Computed values

Task: estimate the DFT-r2SCAN result for the full screw dislocation in cubic GaP [F-43m, cubic] (Burgers vector 1/2⟨110⟩, line along ⟨110⟩, lowest core structure found, dipole array with cores 19 Å apart) (remark: not checked against measurements).
Answer: smallest Ga-P bond distance in the core region 2.29 Å, maximum Ga–P bond length at the dislocation core 2.51 Å, homonuclear P-P bond length at the core 2.27 Å and homonuclear Ga-Ga bond length at the core 2.48 Å